DFT results

Task: estimate the r²SCAN result for Sb4Si3S12 (P-43m).
Answer: E_f -0.33 eV atom⁻¹

Task: estimate the r2SCAN+rVV10 result for ScTl5O4 (P2/c).
Answer: average volume per atom 20.0 Å³/atom

Task: estimate the the free ion's multiplets result for YbCO (C2/m).
Answer: μ_eff (free f ion, 300 K) 4.5 Bohr magnetons

Q: What does GGA-PBE give for SmPt2O4 (I41/a)?
A: The D_calc is 11.23 g/cm³, the decomposition energy ΔE_d (compound minus competing phases) is 10 meV atom⁻¹ and the density of states at the Fermi energy is 0.45 per eV per atom.

Q: What does r²SCAN give for cubic niobium-tin?
A: The largest site-resolved magnetic moment is 0.10 Bohr magnetons, the magnetization is 0.08 T, the magnitude of the spin polarisation P at the Fermi energy is 19 % and the energy by which FM order is favored over the best competing order is 2 meV per magnetic atom.

Task: estimate the r²SCAN result for Mn2AgTe4 (Fd-3m).
Answer: theoretical bandgap 0.00 eV

Task: estimate the a study of an altermagnet's splitting in HSE06 (with r2SCAN+rVV10's k-mesh correction) result for cobalt chloride (CoCl2) (Pnnm) (remark: from a coarse k-mesh).
Answer: average altermagnetic spin splitting (HSE06) 0.053 eV

Task: estimate the HSE06 result for ScAc3Te6 (R-3c).
Answer: theoretical bandgap 1.49 eV

Q: What does r²SCAN give for CsAu3S2 (P63/mmc)?
A: The magnetic moment per atom is 0.00 μB/atom.

Task: estimate the GGA-PBE result for ZnZr2 (I4/mmm).
Answer: average volume per atom 20.5 Å³/atom

Q: What does r2SCAN+U give for strontium hexafluorotitanate (SrTiF6) (P-31c)?
A: The E_f is -3.89 eV atom⁻¹.

Q: What does r²SCAN give for TiBe2C2 (I4/mmm)?
A: The E_f is -0.11 eV atom⁻¹.

Q: What does r2SCAN+U+rVV10 give for iron(III) niobate (FeNbO4) (C2/m)?
A: The E_f is -2.45 eV atom⁻¹.

As measured, SnZnNa2S4 (tetragonal, I-4) has a band gap of 3.1 eV.
Task: estimate the r²SCAN result for SnZnNa2S4 (I-42m).
Answer: theoretical minimum direct band gap 1.94 eV

Q: What does r²SCAN give for KTlOF2 (P4/mmm)?
A: The average volume per atom is 17.1 Å³/atom.

Task: estimate the r2SCAN+rVV10 result for AgFrAt2 (P4/nmm).
Answer: magnetic moment per atom 0.00 μB/atom

Q: What does PBEsol+U+V (U and V by linear response) give for VCl2·2H2O (P2_1) (element: V)?
A: The highest PBEsol+U+V on-site magnetic moment is 2.26 Bohr magnetons.

Task: estimate the r2SCAN+rVV10 result for AlHf3N (Cmcm).
Answer: E_f -1.08 eV atom⁻¹

Task: estimate the r2SCAN+rVV10 result for Mo3TeS3 (R-3).
Answer: average volume per atom 19.6 Å³/atom

Q: What does r2SCANh give for AlZnRhTi (F-43m)?
A: The theoretical minimum direct band gap is 1.51 eV and the D_calc is 7.13 g/cm³.

As measured, Si (Fd-3m) has a shear modulus of 65.97 GPa (298 K, quasi-isotropic) and a Young's modulus of 170 GPa (single crystal, LSI chip).
Task: estimate the r²SCAN result for silicon (Si) (Cmmm) (NM calculation).
Answer: elastic shear modulus 58 GPa and elastic modulus (E) 145 GPa

Task: estimate the HSE06 result for PdAg2Cl6 (C2/m).
Answer: theoretical bandgap 0.92 eV

Task: estimate the r²SCAN result for ZrMgN2 (R-3m).
Answer: D_calc 5.20 g/cm³, decomposition energy ΔE_d (compound minus competing phases) 11 meV atom⁻¹ and E_coh per atom 5.84 eV atom⁻¹

Task: estimate the r²SCAN result for Cu2SrGeS4 (I-42m).
Answer: E_f -0.90 eV atom⁻¹